Calculated properties

Within r2SCAN+rVV10, an inhibitor layer of 1,2,4-triazole (bound by triazole + OH* → C2H2N3* + H2O) on amorphous SiO2 with 4.1 OH/nm² (0.7 molecules per nm² in a 1.45 nm² surface cell) (remark: one patch of a glass that a learned potential made; the slab has a lower form; this layer may not form) is found to have a highest occupied level of the slab (relative to vacuum) of -8.13 eV and a lowest unoccupied level of the slab (relative to vacuum) of -2.34 eV.